Relaxed structures from a DFT study of interstitial Ge at the 90° Shockley partial in Si (Fd-3m)

They can include metastable forms and reference structures, such as a clean host or a free molecule. Learned potentials proposed many of the starting structures, and made any amorphous part.

The defect in the dipole's cell (GeSi576, charge -2), relaxed in r2SCAN:
577
Lattice="18.8602 -18.9094 0.0129 21.0645 18.9094 -0.0214 0 0 15.3992" pbc="T T T"
Si 19.646 -16.153 0.02
Si 21.832 -15.35 0.02
Si 15.065 -13.013 0.007
Si 21.741 -12.993 0.011
Si 17.286 -12.214 0.01
Si 23.925 -12.162 0.007
Si 10.551 -9.877 0.01
Si 17.26 -9.848 0.007
Si 19.484 -9.061 0.005
Si 19.516 -6.702 0.005
Si 8.263 -5.888 0.007
Si 15.07 -5.902 0.001
Si 21.74 -5.911 0
Si 21.844 -3.555 0.002
Si 34.826 -3.647 0.031
Si 15.168 -3.536 0
Si 3.688 -2.759 0.021
Si 17.439 -2.763 0
Si 17.733 -0.413 0.008
Si 24.326 -0.41 0.005
Si 36.725 -0.414 -0.002
Si 1.116 0.397 0.043
Si 19.969 0.392 -0.004
Si 20.259 2.742 0.003
Si 26.98 2.702 0.027
Si 33.996 2.674 0
Si 7.343 2.791 0
Si 13.744 2.892 0.012
Si 22.508 3.537 0.008
Si 15.953 3.601 0.001
Si 29.362 5.824 0.029
Si 16.018 5.936 0
Si 22.623 5.896 0.003
Si 31.612 6.633 0.005
Si 18.23 6.706 -0.002
Si 24.87 6.671 0.012
Si 24.898 9.039 0.002
Si 18.253 9.052 -0.001
Si 13.85 9.838 0.011
Si 20.461 9.846 -0.005
Si 27.133 9.823 0.009
Si 13.823 12.175 0.029
Si 20.428 12.202 -0.004
Si 27.107 12.199 -0.003
Si 16.029 12.932 0.007
Si 22.637 12.992 -0.005
Si 22.545 15.35 -0.004
Si 18.117 16.132 0.002
Si 3.372 -0.398 0.09
Si 7.635 0.427 0.071
Si 29.285 3.439 0.057
Si 13.344 0.61 0.26
Si 11.133 0.616 1.255
Si 31.447 0.382 1.472
Si 11.722 -3.431 1.803
Si 10.577 2.868 1.757
Si 16.319 -16.149 1.936
Si 18.521 -15.351 1.942
Si 18.42 -12.996 1.935
Si 25.03 -12.954 1.918
Si 13.946 -12.201 1.935
Si 20.626 -12.208 1.933
Si 20.59 -9.856 1.928
Si 13.923 -9.829 1.925
Si 27.195 -9.805 1.896
Si 22.795 -9.062 1.927
Si 29.413 -9.07 1.911
Si 9.435 -9.048 1.937
Si 16.153 -9.042 1.935
Si 16.179 -6.675 1.937
Si 22.815 -6.719 1.924
Si 29.41 -6.743 1.912
Si 9.439 -6.645 1.926
Si 18.419 -5.904 1.932
Si 25.025 -5.949 1.912
Si 11.69 -5.83 1.866
Si 25.101 -3.614 1.911
Si 4.84 -3.536 1.949
Si 18.518 -3.546 1.937
Si 27.314 -2.888 1.919
Si 20.763 -2.757 1.928
Si 14.057 -2.707 1.905
Si 27.483 -0.567 1.914
Si 20.997 -0.404 1.938
Si 23.239 0.394 1.918
Si 37.75 0.406 1.929
Si 30.575 2.616 1.885
Si 16.966 2.748 1.929
Si 23.6 2.737 1.934
Si 4.082 2.762 1.935
Si 19.191 3.541 1.929
Si 25.888 3.499 1.949
Si 32.822 3.512 1.912
Si 6.232 3.612 1.904
Si 12.711 3.73 1.915
Si 19.301 5.896 1.924
Si 25.994 5.87 1.935
Si 32.795 5.888 1.927
Si 12.736 6.038 1.92
Si 14.951 6.737 1.922
Si 21.525 6.693 1.924
Si 8.348 6.779 1.855
Si 28.269 9.024 1.935
Si 14.956 9.065 1.925
Si 21.56 9.053 1.922
Si 17.16 9.836 1.926
Si 23.785 9.844 1.923
Si 17.129 12.174 1.931
Si 23.761 12.209 1.923
Si 19.317 12.988 1.922
Si 25.984 13.008 1.922
Si 19.227 15.34 1.923
Si 21.412 16.143 1.921
Si 21.113 18.505 1.933
Si 31.584 -5.908 1.963
Si 31.547 -3.548 1.999
Si 33.746 -2.831 1.952
Si 7.064 -2.707 1.956
Si 33.552 -0.485 1.953
Si 14.525 -0.378 2.004
Si 4.495 0.416 2.009
Si 16.741 0.394 1.956
Si 28.26 6.629 1.963
Si 6.804 -0.34 2.11
Si 29.478 0.346 2.598
Si 11.234 -0.344 3.461
Si 9.47 3.688 3.693
Si 26.089 -9.072 3.832
Si 12.786 -9.027 3.843
Si 26.088 -6.747 3.841
Si 12.799 -6.632 3.823
Si 28.304 -6.041 3.843
Si 21.84 -3.563 3.847
Si 24.062 -2.78 3.838
Si 10.662 -2.652 3.752
Si 24.261 -0.426 3.845
Si 26.48 0.32 3.822
Si 27.034 2.64 3.837
Si 13.683 2.781 3.821
Si 34.03 2.754 3.834
Si 29.398 3.326 3.839
Si 15.9 3.546 3.848
Si 22.508 3.542 3.849
Si 36.245 3.555 3.845
Si 15.996 5.897 3.843
Si 22.629 5.905 3.846
Si 9.453 6.014 3.757
Si 18.211 6.681 3.847
Si 24.876 6.689 3.844
Si 31.629 6.653 3.848
Si 11.646 6.781 3.84
Si 18.243 9.03 3.846
Si 11.642 9.102 3.841
Si 24.913 9.063 3.844
Si 13.855 9.843 3.84
Si 20.45 9.836 3.846
Si 27.152 9.864 3.844
Si 13.835 12.175 3.844
Si 20.421 12.193 3.846
Si 27.15 12.254 3.842
Si 22.627 12.987 3.845
Si 22.53 15.344 3.846
Si 19.647 -16.148 3.872
Si 21.833 -15.346 3.871
Si 15.088 -12.991 3.86
Si 21.735 -12.996 3.86
Si 17.305 -12.206 3.864
Si 23.927 -12.198 3.854
Si 10.558 -9.866 3.858
Si 23.889 -9.856 3.85
Si 17.27 -9.844 3.858
Si 19.491 -9.063 3.856
Si 19.52 -6.705 3.853
Si 15.058 -5.871 3.861
Si 21.74 -5.916 3.85
Si 8.328 -5.807 3.861
Si 28.313 -3.738 3.854
Si 34.828 -3.605 3.873
Si 15.128 -3.497 3.868
Si 8.316 -3.392 3.853
Si 3.664 -2.763 3.865
Si 17.418 -2.748 3.864
Si 3.346 -0.402 3.878
Si 17.698 -0.399 3.926
Si 36.73 -0.397 3.868
Si 1.115 0.404 3.866
Si 13.429 0.422 3.898
Si 19.955 0.394 3.887
Si 34.509 0.417 3.852
Si 20.26 2.743 3.855
Si 7.298 2.894 3.857
Si 29.402 5.78 3.881
Si 16.029 12.962 3.853
Si 18.128 16.146 3.85
Si 30.441 -2.849 3.984
Si 7.711 0.605 4.125
Si 29.792 -0.666 4.649
Si 9.912 0.609 5.125
Si 27.613 -0.634 5.628
Si 10.448 2.854 5.625
Si 11.711 -3.44 5.738
Si 33.484 -0.425 5.74
Si 25.898 3.505 5.734
Si 12.66 3.588 5.748
Si 8.357 6.748 5.709
Si 16.318 -16.15 5.804
Si 18.521 -15.356 5.803
Si 18.422 -12.998 5.795
Si 25.024 -12.946 5.794
Si 13.949 -12.209 5.786
Si 20.628 -12.211 5.791
Si 20.588 -9.857 5.785
Si 13.919 -9.834 5.769
Si 27.196 -9.829 5.753
Si 9.432 -9.05 5.782
Si 16.153 -9.052 5.782
Si 22.794 -9.067 5.777
Si 29.403 -9.066 5.781
Si 9.436 -6.65 5.784
Si 16.181 -6.686 5.777
Si 22.81 -6.724 5.778
Si 29.402 -6.746 5.785
Si 25.018 -5.957 5.771
Si 31.613 -6.014 5.799
Si 18.424 -5.912 5.779
Si 11.683 -5.837 5.761
Si 31.584 -3.697 5.824
Si 18.529 -3.553 5.778
Si 25.063 -3.627 5.777
Si 4.824 -3.547 5.78
Si 27.266 -2.924 5.768
Si 20.777 -2.759 5.776
Si 33.713 -2.797 5.773
Si 7.034 -2.709 5.771
Si 14.017 -2.7 5.817
Si 21.039 -0.408 5.793
Si 4.325 0.406 5.833
Si 16.574 0.401 5.849
Si 23.268 0.396 5.779
Si 37.777 0.408 5.797
Si 16.947 2.742 5.778
Si 23.609 2.743 5.762
Si 30.646 2.672 5.812
Si 4.079 2.77 5.787
Si 19.179 3.533 5.773
Si 32.87 3.514 5.783
Si 6.235 3.628 5.801
Si 12.704 5.935 5.752
Si 19.296 5.891 5.77
Si 25.989 5.879 5.759
Si 32.791 5.885 5.772
Si 14.919 6.696 5.761
Si 21.521 6.689 5.767
Si 28.246 6.655 5.757
Si 14.94 9.036 5.759
Si 21.557 9.049 5.768
Si 28.26 9.041 5.765
Si 17.149 9.817 5.766
Si 23.781 9.839 5.766
Si 17.127 12.16 5.766
Si 23.755 12.202 5.767
Si 19.315 12.984 5.77
Si 25.975 13.001 5.763
Si 19.23 15.341 5.774
Si 21.418 16.145 5.777
Si 21.157 18.513 5.792
Si 6.534 -0.374 5.885
Si 14.256 -0.338 5.947
Si 31.288 0.377 6.041
Si 9.817 -0.375 7.309
Si 10.411 -2.683 7.595
Si 26.693 0.336 7.6
Si 27.008 2.695 7.647
Si 9.466 3.676 7.585
Si 9.443 5.999 7.636
Si 19.646 -16.153 7.733
Si 21.832 -15.35 7.727
Si 15.07 -13.011 7.719
Si 21.741 -12.993 7.717
Si 17.291 -12.213 7.72
Si 23.925 -12.163 7.712
Si 10.549 -9.872 7.711
Si 17.261 -9.846 7.713
Si 23.901 -9.822 7.706
Si 12.785 -9.061 7.697
Si 19.486 -9.059 7.711
Si 26.108 -9.039 7.68
Si 12.815 -6.675 7.674
Si 19.518 -6.699 7.71
Si 26.13 -6.701 7.693
Si 8.262 -5.885 7.707
Si 15.07 -5.903 7.704
Si 21.744 -5.907 7.706
Si 28.344 -5.938 7.709
Si 28.391 -3.596 7.708
Si 34.816 -3.626 7.681
Si 8.189 -3.512 7.699
Si 15.168 -3.536 7.703
Si 21.845 -3.548 7.71
Si 3.689 -2.758 7.724
Si 17.44 -2.762 7.704
Si 24.075 -2.756 7.702
Si 17.731 -0.412 7.715
Si 24.396 -0.407 7.657
Si 36.713 -0.412 7.709
Si 34.481 0.337 7.706
Si 19.969 0.392 7.703
Si 20.257 2.742 7.696
Si 34.009 2.685 7.719
Si 7.342 2.79 7.7
Si 13.742 2.892 7.711
Si 29.324 3.44 7.66
Si 22.506 3.538 7.683
Si 36.22 3.531 7.715
Si 15.951 3.601 7.697
Si 29.355 5.834 7.676
Si 16.017 5.936 7.689
Si 22.62 5.898 7.69
Si 31.609 6.635 7.693
Si 11.647 6.744 7.675
Si 18.229 6.704 7.694
Si 24.866 6.676 7.681
Si 18.254 9.048 7.692
Si 24.895 9.044 7.689
Si 11.644 9.067 7.682
Si 13.862 9.798 7.691
Si 20.461 9.847 7.694
Si 27.127 9.839 7.685
Si 13.847 12.12 7.698
Si 20.429 12.202 7.696
Si 27.103 12.211 7.69
Si 16.028 12.943 7.681
Si 22.638 12.993 7.696
Si 22.546 15.351 7.701
Si 18.115 16.134 7.693
Si 30.613 -2.879 7.779
Si 3.372 -0.398 7.802
Si 1.115 0.397 7.773
Si 7.635 0.427 7.774
Si 13.342 0.61 7.961
Si 31.154 -0.613 8.153
Si 11.133 0.615 8.955
Si 11.721 -3.43 9.504
Si 33.242 -0.618 9.478
Si 10.577 2.866 9.457
Si 18.417 -13.001 9.644
Si 25.028 -12.96 9.622
Si 13.888 -12.276 9.641
Si 20.625 -12.204 9.639
Si 13.89 -9.88 9.63
Si 20.598 -9.848 9.633
Si 27.187 -9.819 9.602
Si 16.128 -9.075 9.639
Si 29.4 -9.09 9.62
Si 9.431 -9.048 9.636
Si 22.806 -9.042 9.632
Si 29.397 -6.769 9.628
Si 16.165 -6.697 9.641
Si 22.84 -6.692 9.629
Si 9.437 -6.643 9.627
Si 31.613 -6.079 9.649
Si 18.411 -5.915 9.637
Si 25.055 -5.903 9.619
Si 11.687 -5.83 9.567
Si 25.15 -3.551 9.622
Si 18.516 -3.55 9.641
Si 33.744 -2.906 9.622
Si 20.766 -2.755 9.634
Si 27.37 -2.777 9.634
Si 14.056 -2.706 9.607
Si 21.034 -0.402 9.628
Si 27.609 -0.425 9.601
Si 23.301 0.392 9.591
Si 23.598 2.744 9.604
Si 30.353 2.654 9.632
Si 4.083 2.758 9.639
Si 16.967 2.754 9.629
Si 32.711 3.358 9.626
Si 19.196 3.542 9.627
Si 25.878 3.507 9.581
Si 6.232 3.607 9.606
Si 12.711 3.727 9.616
Si 32.713 5.778 9.619
Si 19.301 5.898 9.622
Si 25.975 5.881 9.602
Si 12.738 6.033 9.62
Si 14.957 6.723 9.618
Si 21.528 6.691 9.62
Si 28.23 6.666 9.601
Si 8.344 6.768 9.558
Si 14.966 9.044 9.617
Si 21.56 9.051 9.621
Si 28.257 9.051 9.607
Si 17.162 9.834 9.615
Si 23.786 9.839 9.619
Si 17.129 12.174 9.611
Si 23.76 12.204 9.623
Si 19.315 12.988 9.62
Si 25.983 13.004 9.623
Si 19.218 15.341 9.622
Si 21.403 16.141 9.621
Si 21.071 18.499 9.648
Si 16.309 -16.17 9.659
Si 18.511 -15.359 9.655
Si 31.604 -3.78 9.681
Si 4.839 -3.539 9.652
Si 7.062 -2.709 9.657
Si 14.524 -0.377 9.706
Si 29.813 0.339 9.723
Si 4.498 0.413 9.717
Si 16.739 0.399 9.659
Si 37.685 0.379 9.673
Si 6.805 -0.342 9.813
Si 11.233 -0.344 11.161
Si 9.47 3.681 11.393
Si 12.771 -9.046 11.545
Si 26.103 -9.042 11.532
Si 26.125 -6.704 11.543
Si 12.791 -6.644 11.523
Si 28.335 -5.952 11.547
Si 28.409 -3.615 11.548
Si 10.66 -2.652 11.452
Si 24.088 -2.748 11.545
Si 30.982 -0.526 11.507
Si 24.326 -0.394 11.537
Si 34.123 0.235 11.535
Si 26.56 0.395 11.522
Si 33.916 2.622 11.548
Si 26.942 2.738 11.536
Si 13.686 2.781 11.522
Si 22.521 3.537 11.544
Si 29.231 3.519 11.519
Si 36.158 3.47 11.548
Si 22.63 5.9 11.544
Si 29.322 5.88 11.543
Si 9.453 6.004 11.458
Si 31.595 6.616 11.546
Si 18.213 6.685 11.547
Si 24.879 6.679 11.542
Si 11.645 6.768 11.541
Si 18.241 9.036 11.545
Si 11.642 9.085 11.543
Si 24.913 9.055 11.542
Si 13.87 9.786 11.546
Si 20.45 9.834 11.547
Si 27.153 9.854 11.545
Si 20.416 12.19 11.546
Si 27.149 12.247 11.543
Si 16.035 12.931 11.542
Si 22.624 12.98 11.546
Si 22.522 15.338 11.546
Si 18.12 16.155 11.546
Si 19.651 -16.151 11.574
Si 21.836 -15.343 11.571
Si 15.038 -13.062 11.563
Si 21.741 -12.99 11.561
Si 17.266 -12.241 11.565
Si 23.933 -12.185 11.554
Si 10.545 -9.886 11.559
Si 17.253 -9.871 11.559
Si 23.904 -9.837 11.551
Si 19.48 -9.072 11.556
Si 19.521 -6.71 11.555
Si 15.05 -5.88 11.562
Si 21.747 -5.905 11.552
Si 8.325 -5.809 11.561
Si 34.846 -3.643 11.552
Si 15.124 -3.502 11.568
Si 21.857 -3.549 11.551
Si 8.314 -3.394 11.554
Si 3.659 -2.77 11.567
Si 30.597 -2.841 11.566
Si 17.414 -2.75 11.565
Si 3.338 -0.409 11.577
Si 17.708 -0.399 11.621
Si 36.532 -0.411 11.566
Si 1.104 0.397 11.564
Si 13.428 0.423 11.598
Si 19.973 0.392 11.576
Si 20.269 2.743 11.553
Si 7.299 2.889 11.557
Si 15.904 3.551 11.552
Si 15.997 5.902 11.55
Si 13.86 12.097 11.551
Si 7.715 0.601 11.826
Si 9.914 0.608 12.826
Si 29.809 0.309 13.306
Si 10.45 2.853 13.326
Si 27.193 -9.834 13.447
Si 11.71 -3.44 13.436
Si 27.593 -0.432 13.446
Si 37.719 0.381 13.446
Si 12.662 3.586 13.45
Si 8.356 6.745 13.406
Si 16.303 -16.172 13.488
Si 18.508 -15.364 13.492
Si 18.417 -13.004 13.487
Si 25.024 -12.948 13.491
Si 13.89 -12.27 13.48
Si 20.625 -12.207 13.485
Si 13.892 -9.877 13.467
Si 20.597 -9.849 13.481
Si 9.431 -9.055 13.485
Si 16.13 -9.077 13.478
Si 29.395 -9.072 13.472
Si 22.806 -9.045 13.473
Si 29.395 -6.755 13.472
Si 9.435 -6.654 13.482
Si 16.17 -6.704 13.474
Si 22.837 -6.693 13.475
Si 31.612 -6.066 13.474
Si 18.415 -5.921 13.476
Si 25.051 -5.899 13.465
Si 11.681 -5.838 13.46
Si 31.611 -3.768 13.464
Si 4.824 -3.555 13.48
Si 18.525 -3.56 13.474
Si 25.143 -3.55 13.47
Si 33.762 -2.923 13.489
Si 20.774 -2.76 13.474
Si 27.361 -2.779 13.458
Si 7.032 -2.712 13.47
Si 14.015 -2.7 13.515
Si 21.05 -0.408 13.485
Si 4.327 0.404 13.524
Si 16.579 0.403 13.544
Si 23.284 0.397 13.475
Si 16.953 2.744 13.479
Si 23.599 2.747 13.481
Ge 30.358 2.657 13.458
Si 4.082 2.768 13.483
Si 32.743 3.37 13.479
Si 19.188 3.534 13.474
Si 25.875 3.519 13.491
Si 6.237 3.627 13.498
Si 32.719 5.783 13.476
Si 12.707 5.931 13.454
Si 19.299 5.893 13.472
Si 25.975 5.886 13.481
Si 14.92 6.696 13.476
Si 21.528 6.684 13.472
Si 28.234 6.654 13.497
Si 14.94 9.036 13.487
Si 21.559 9.045 13.47
Si 28.259 9.04 13.479
Si 17.148 9.818 13.472
Si 23.786 9.829 13.47
Si 17.122 12.161 13.474
Si 23.755 12.194 13.467
Si 19.31 12.984 13.471
Si 25.976 12.99 13.467
Si 19.217 15.339 13.47
Si 21.407 16.142 13.474
Si 21.12 18.507 13.473
Si 33.288 -0.635 13.595
Si 6.534 -0.377 13.582
Si 14.259 -0.338 13.644
Si 31.203 -0.629 14.83
Si 9.817 -0.376 15.009
Si 10.411 -2.685 15.294
Si 9.466 3.679 15.283
Si 9.444 6.002 15.334
Si 23.901 -9.821 15.4
Si 12.785 -9.059 15.392
Si 26.107 -9.036 15.371
Si 12.816 -6.675 15.369
Si 26.131 -6.697 15.383
Si 28.344 -5.929 15.39
Si 28.405 -3.588 15.38
Si 8.189 -3.514 15.397
Si 24.071 -2.761 15.394
Si 30.619 -2.849 15.363
Si 34.499 0.332 15.38
Si 26.572 0.364 15.386
Si 36.206 3.527 15.386
Si 11.648 6.748 15.372
Si 11.645 9.072 15.375
